At the BLYP level, RuNbO4 (Cmmm) (at 10 GPa) (remark: doubtful) shows a maximum spin magnetic moment on a single atom of 0.000 μ_B.
At the PBE+U level, Ca4Ni6O13 (Fmm2, orthorhombic) shows a maximum spin magnetic moment on a single atom of 2.070 μ_B.
At the GGA-PBE level, Li8VO6 (R-3, rhombohedral) (ε_biax = +0.75% in the (0001) plane) shows a maximum spin magnetic moment on a single atom of 1.066 μ_B.
According to optB86b-vdW, perovskite RbMnF3 has a maximum spin magnetic moment on a single atom of 4.472 μ_B.